Task: estimate the rev-vdW-DF2 result for SiH3CH3 adsorbed at 5.7 Cl nm⁻² precoverage on the Ni-terminated δ-Ni2Si(100) surface (axes b<a<c) (supercell area of 1.05 nm²).
Answer: smallest bond length between Si of the adsorbate and Ni of the surface 2.29 Å, smallest bond length between H of the adsorbate and Ni of the surface 1.55 Å, C-H bond length of the adsorbed species 1.10 Å, C-Si bond length of the adsorbed species 1.87 Å and largest Si-H bond length inside the adsorbate 1.74 Å